First-principles data

r²SCAN+rVV10 predicts that monolayer NbOFCl in the NbOI2 structure, F on the upper side and Cl on the lower side (lowest-energy 1×2 search result, polar form's cell, space group P1) (remark: not checked against measurements; only roughly relaxed, and may have returned to the polar or another known form) has an E_rel (reference: polar structure) of -1 meV per 8-atom cell, an absolute potential difference between the vacua on its two sides of 0.98 V and a geometric thickness (between the outermost planes of atomic centers) of 3.51 angstrom.

PBEsol gives NbOI2-type NbOClBr monolayer, Cl/Br bridge-ordered, metals dimerized across Cl (undisplaced configuration, polar-phase lattice constants) (remark: not checked against measurements) an E_rel (reference: polar structure) of 25.43 meV per 8-atom cell.